Simulation summary

crystal, space group, case, method, remark, result
bare amorphous HfO2, -, "surface O atom (bonded to H and 2 Hf; 0.5 Å below the adsorbate-free surface's top heavy atom) beside reacted EtSH (split into C2H5S (on Hf) and H (on O)), coverage 0.84 per nm²", r2SCAN ΔSCF on r2SCAN+rVV10 geometries, "its lab check passed, but had no case like this; one small patch, and a learned potential made the glass; other products may be lower", "O 1s binding energy (referenced to the vacuum level of the adsorbate-free surface, calibrated to one measured line) 536.97 eV; oxygen 1s core-electron binding energy shift (ΔCEBE) from the same level in the substrate 1.37 eV; O 1s core-level shift excluding final-state screening, relative to the same line of the substrate 0.40 eV; O 1s core-level shift from the substrate line (final-state part only) 0.97 eV"
clean Ru(0001), -, "band of the skeletal bend at CH bonded to two C and Ru (mixed with the skeletal bend at CH bonded to two C and two Ru; antisymmetric Ru-C stretch of CH bonded to two C and Ru; the 4th highest in wavenumber of 4 such; one mode per cell) at the reacting site after the step RuCp2 → C10H9Ru* + H* (RuCp2 dissociates at a C-H bond of a ring), 1.0 nm² per periodic cell", r2SCAN+rVV10, not checked against measurements; the product may have lower forms, IR intensity per cell with the field normal to the surface 0.0 km/mol
an extra W atom in amorphous Si4O5N2, -, "charge +2, mean over cells' lowest sites", r2SCAN, a learned potential made the glass, net atomic charge of W from Bader analysis 1.48 e; net spin magnetization 3 μB
monoclinic zirconia, P21/c, "Nb atom occupying a Zr lattice site paired with a F atom occupying an O lattice site, charge 0, spin 1, on the O site with 3 Zr at a mean 2.09 Å, about C1 symmetry, nucleus: Nb with 6 O at 2.09 to 2.28 Å and 1 F at 2.22 Å, part of the defect and with the most spin", HSE06, "transition-metal guests' couplings missed their lab check; much of the isotropic part may be the PAW potential's error; the PAW potential put a test molecule's isotropic part far off; the orbital term is left out, and may be large", isotropic HFCC of niobium-93 -274 MHz
single Nb atom on freestanding 1T-TiS2 monolayer with two S vacancies at nearest sites on opposite faces, -, -, HSE06+rVV10 on r2SCAN+rVV10 geometries, the same calculation in r2SCAN+rVV10 missed its lab check; includes a lasting relaxation of the sheet; the empty opening is metastable, "depth of the deepest binding site below the free-atom energy (positive if bound) 5.80 eV; saddle-point energy for passing through, measured from the free-atom limit -4.82 eV; relative energy of the deepest site (zero: adatom on pristine sheet) -0.39 eV; energy change from an adatom on the pristine sheet to the transition state for crossing the sheet 0.60 eV"
one Cs atom on free-standing monolayer 1H-WSe2 with a vacancy of one W and three of its Se neighbours (cut from the upper face), -, where it lands from below, r2SCAN+rVV10, this method missed its lab check, height above the mid-plane of the sheet -3.71 angstrom
diamond-cubic germanium, Fd-3m, "N substitutional paired with an Al substitutional, at the measured lattice, charge 0, C3v symmetry, local vibrational mode: the highest of 4, shared by the defect's N and Al", HSE06, -, "harmonic vibrational frequency (64-site supercell, single k-point) 505 cm^-1"
"H loss from cyclo[CH2CH2CH2CH2CH2CH]* to the surface, giving cyclo[CH2CH2CH2CH2CHCH]* + H*, on Al/Ru-terminated RuAl(110)", -, -, harmonic transition-state theory on optB88-vdW//rev-vdW-DF2, the same calculation in rev-vdW-DF2 missed its lab check on barriers, "log10(kf/s⁻¹) at 200 °C 12.9; log10(kf/s⁻¹) at 300 °C 12.9; log10(kf/s⁻¹) at 400 °C 13.0; log10(k_rev/s⁻¹) at 300 °C, per site at unit coverages 6.9"
bare TiN (100) substrate, -, "S atom (bonded to 2 O, and to Ti of the surface) of intact adsorbed SO2, coverage 0.86 × 10¹⁴ cm⁻²", r2SCAN on r2SCAN+rVV10 geometries, -, "atoms-in-molecules (AIM) charge on S in the ground state 1.22 e; QTAIM charge of S in the presence of the core hole, including the hole's charge 0.87 e; number of electrons gained by the adsorbate on core-hole formation from Bader analysis, which overestimates the charge transfer 0.68"
a-Ga-Zn-O (cation ratio Ga:Zn = 1:1), -, "O atom (bonded to 2 Ga and 1 Zn at 1.86 to 1.96 Å), melt-quench model no. 7, without defects", r2SCAN, such values missed their lab check; a learned potential made the glass, nuclear quadrupole coupling constant C_Q of ¹⁷O 5.32 MHz; quadrupole asymmetry parameter η 0.34
β-PbF2(111) surface, -, "reaction Pb* + 2 F* + 2 SiCl4(g) → Pb vacancy + PbCl2(g) + 2 SiFCl3(g) at a top Pb atom (originally bonded to 7 F), 1.35 nm² slab cell", ωB97M-V//r2SCAN+rVV10, r2SCAN+rVV10 missed its lab check on which materials etch; may include a rearrangement of the surface; the vacancy's form may be peculiar to r2SCAN+rVV10, overall reaction energy per atom removed 1.01 eV
clean (0001) face of Al2O3 in the alpha phase, -, "F atom (bonded to S; F-S 1.54 Å) of intact adsorbed SF4, coverage 0.73 × 10¹⁴ cm⁻²", HSE06 ΔSCF on r2SCAN+rVV10 geometries, "its lab check passed, but had no case like this; partly dissociated, with a bond stretched by over 18%; at best metastable, as a reacted form is lower; less sure, as electrons probably drifted into a level that the hole pulls down", "F 1s binding energy (referenced to the vacuum level of the adsorbate-free surface, calibrated to one measured line) 694.00 eV"
bare GaN(10-10), -, "ordered monolayer of the alcohol C4H10O (R-OH → RO* + H*, R = butyl, H* on a surface anion), 2.43 molecules per nm², 2 per cell", optB88-vdW on rev-vdW-DF2 geometries, not checked against measurements, "ΔE_rxn per molecule (vs uncoated surface + gas, negative if favourable) -2.87 eV"
O vacancy near the interface of SiO2 on Si3N4 (model 2), -, "a-SiO2 side, 0.6 Å from interface 1, site with 2 Si nearest neighbors", HSE06, one site in one model, "spin-only total magnetic moment of the supercell, charge state 0 0.00 μB; d_min(Si–Si) across the vacancy, q = 0 2.48 angstrom"
otherwise H-covered cubic SiC(001)-2×1 (3C polytype), -, "reaction SiHCl(g) → SiHCl* (addition to dangling bonds; one Si atom bonds to the bare site) at a bare Si atom, H bonded to a neighbouring Si, A = 1.52 nm² per cell", HSE06-D3(BJ)//r2SCAN+rVV10, not checked against measurements, reaction energy relative to the separated reactants -2.59 eV
a-In-Zn-O (cation ratio In:Zn = 2:1), -, "O atom (bonded to 2 In and 2 Zn; 3.70 Å from the defect) at an O vacancy holding one H (charge -1; as H on metal; the missing O was bonded to 3 In; nearest metals In at 1.7 Å, In at 2.3 Å, In at 2.5 Å, In at 3.0 Å and In at 3.0 Å)", r2SCAN, "such values missed their lab check; a learned potential made the glass; the structure isn't a minimum in HSE06; it may ionize in a larger cell; metals trap two of the electrons, and in HSE06 such forms are almost never as stable as charge +1", nuclear quadrupole coupling constant C_Q of ¹⁷O 2.16 MHz; quadrupole asymmetry parameter η 0.81
"Al(C2H5)Cl* → Al(C2H5)* + Cl* on D0₂₃-ZrAl3(110), Al-terminated", -, -, RPBE//rev-vdW-DF2, this method puts whole depositions too far uphill, "reaction energy E_rxn, non-interacting separate adsorbates -0.13 eV"
WO3 glass, -, "reaction W-O + HBr → W-Br + H-O of one molecule with one W-O bond, single typical site: bond length 1.91 Å, W under attack with 5 O neighbors, departing O with 2 W neighbors and a bond angle of 108°", PBE0-D3(BJ) on r2SCAN+rVV10 geometries, "barely checked against measurements; a learned potential made the glass; its cells are open ones, with large voids; probably about 0.2 eV too low, to judge by coupled cluster on molecules; the search is unsure in glasses with a metal; the attacked bond doesn't fully break", transition-state energy relative to the gas-phase molecule and pristine glass 0.35 eV; ETS − E(lowest state of the molecule beside the bond) 0.84 eV
iridium monosilicide (IrSi), Pnma, Al atom occupying a Si lattice site, optB86b-vdW on r2SCAN geometries, not checked against measurements, heat of solution of aluminum (references: bulk Al and bulk Si) 0.17 eV
vapor-phase conversion of HfH3Cl and BH3 into HfH4 and BH2Cl by exchange of ligands, -, -, collision-limit rate theory on ωB97M-V//ωB97X-D3(BJ), "not checked against measurements; no saddle was found, and the real rate may be far lower; the pair may be trapped as a complex", "log10 rate constant (upper bound, cm3 molecule-1 s-1, 100 °C, high-P limit) -26.8; log10 rate constant (upper bound, cm3 molecule-1 s-1, 200 °C, high-P limit) -23.1; log10 rate constant (upper bound, cm3 molecule-1 s-1, 300 °C, high-P limit) -20.7; log10 rate constant (upper bound, cm3 molecule-1 s-1, 400 °C, high-P limit) -19.0"
reaction CH3C(CH2)CH2* → tmm* + H* on Al-terminated NiAl(100), -, tmm: trimethylenemethane, RPBE//rev-vdW-DF2, -, reaction barrier measured from the adsorbed reactant 0.81 eV
"SiO2(101) (α-cristobalite, 4.9 single silanols/nm²)", -, "reaction O-SiHCl2* + OH → O-SiCl2* + H2O (hydrogen abstraction by a radical; following O-H* + SiHCl3 → O-SiHCl2* + HCl; the grafted Si is bonded to one O of the surface), A_cell = 1.63 nm²", HSE06-D3(BJ)//r2SCAN+rVV10, not checked against measurements; a higher saddle may lie on the way; depends by tenths of an eV on whether the radical is hydrogen-bonded; depends on whether the radical takes a hydrogen bond; the saddle covers only a later part of the step; the saddle covers only part of the step, reverse activation energy relative to the adsorbed products 1.20 eV
the reaction MoF6* → MoF5* + F* on Si-terminated tetragonal MoSi2(112) precovered with 14.5 F per nm², -, 1.24 nm² cell, optB88-vdW//rev-vdW-DF2, "the same calculation in rev-vdW-DF2 missed its lab check on clean surfaces' barriers; the surface itself rearranges; the layer rearranges into a lower form than its reference; it may split as it lands; the layer has a lower arrangement that the search missed; counts from the reactant's rearranged layer; the top may be too high, as its layer is in a higher form than the reactant's; may include a further rebuilding of the surface; no saddle was found on the path", proposed-path barrier height above the adsorbed initial state 0.09 eV
single interstitial K atom in a-Ta3N5, -, "charge q = +1, average of all cells", HSE06 on r2SCAN geometries, "not checked against measurements; a learned potential made the glass; a lower path may be missing; the glass settles at the lowest site, which raises the barrier", overall barrier to travel 10 Å from the most stable position 5.91 eV
perovskite modification of PbTiO3, -, "(111)-oriented film, biaxial strain 0%, space group Cm (No. 8), pc axes with a ≤ b ≤ c, single domain, 0 K, strain-clamped", LDA, "the same calculation in r2SCAN+rVV10 missed its lab check; the field probably drives it into or near another form; the cell is polar, so this may be a frozen ferroelectric's response; r2SCAN+rVV10 missed a lab check of how strain shifts anatase's soft mode", electric-field-induced polarisation at 1 MV/cm along the softer of the two film-normal directions 36.53 μC/cm²; energy stored per unit volume at a through-thickness field of 1 MV/cm of the softer polarity 20.44 J/cm³
"P-doped layered hexagonal Al0.75Sc0.25N, held flat, with P on 4.17% of anion sites", -, "cell and ions relaxed to zero stress, single Al36Sc12P2N46 SQS cell", r2SCAN, not checked against measurements, unit-cell edge length a 3.422 angstrom; lattice parameter c 4.345 angstrom
"amorphous multicomponent oxide with In, Ga and Zn cations in a mole ratio of 2:3:1", -, "O atom (bonded to 1 In and 2 Ga; 3.74 Å from the defect) at interstitial H (charge +1; as a hydroxyl; nearest metals In at 2.5 Å, In at 2.6 Å, In at 2.8 Å, In at 2.9 Å and Ga at 3.1 Å)", r2SCAN, "not checked against measurements; a learned potential made the glass; without the cell's charged background, about 0.2 eV higher per unit of positive charge; with the core hole its sign may differ", initial-state O 1s core-level binding energy shift relative to the O average in the defect-free film -0.18 eV; change in the atom's initial-state O 1s binding energy on introducing the defect 0.17 eV
the intermediate in the aqueous cleavage of the Sn-O bond of Sn(CH3)2(OH)-OSn(OH)2CH3 (a cluster model of a tin-oxo resist) by HCl, -, "3 further explicit waters, etchant at 1 mol/L, its parts already together, a path on which the metal first binds the new group; at this point: with the bond whole and a new group other than water on the metal", B3LYP-D4/C-PCM, -, Sn–O_LG distance (LG: leaving group) 2.267 angstrom; internuclear separation R(Sn–Cl) of the new bond 2.613 angstrom; angle of the new bond relative to the bond to the leaving group 170 degrees
indium phosphide (InP), F-43m, "substitutional Fe on the In site at the P-core 90° Shockley partial, Burgers vector 1/6⟨112⟩, line along ⟨110⟩, glide plane (111), core structure: glide set, with the double-period reconstruction, one defect per 16.7 Å of line", HSE06 on r2SCAN geometries, not checked against measurements, "stable q (core site, EF − EV = Eg/2) -1 e; ground-state charge of the defect in bulk material away from the dislocation, EF at the middle of the band gap -1 e; charge transition level ε(0/-1) in the bulk, relative to the VBM 0.62 eV"
amorphous In-Ga-Zn oxide (In:Ga:Zn = 1:4:1), -, "H atom (of a hydroxyl; nearest O at 0.970 and 2.35 Å; its O has Ga at 1.89 Å (which has 4 O), In at 2.35 Å (6 O), Zn at 2.38 Å (5 O)) at interstitial H (charge +1; as a hydroxyl; nearest metals Ga at 2.4 Å, In at 2.7 Å, Ga at 3.0 Å, Zn at 3.1 Å and Ga at 3.4 Å)", HSE06 on r2SCAN geometries, "such values missed their lab check, which had only other elements; a learned potential made the glass", NQCC C_Q for ²H 0.289 MHz; quadrupole asymmetry parameter η 0.07
Al7BN8, Cm, "Er on Al's site, an ordered alloy, on the 4b site with 4 N neighbours at a mean 1.90 Å", HSE06, this charge state isn't settled, "r_min(Er–N), charge state q = +3 2.15 angstrom; off-center displacement of Er (charge state +3) 0.36 angstrom; r_min(Er–N), charge state q = +2 2.14 angstrom; off-center displacement of Er (charge state +2) 0.32 angstrom; r_min(Er–N), charge state q = 0 2.14 angstrom; off-center displacement of Er (charge state 0) 0.18 angstrom"
Ti substituting for W at the coincidence interface of tetragonal WSi2(110) with Si-terminated 3C-SiC(111), -, "substituting for W 1.3 Å from the interface plane, one solute atom per 0.71 nm², matched at 4:9 surface cells, rotated by 0.2°, SiC strained by -1.7% and -2.5%", r2SCAN, "not checked against measurements; an idealized interface, with no sites tried inside the SiC", impurity segregation energy with respect to a substitutional lattice site in bulk WSi2 (negative if bound) 0.03 eV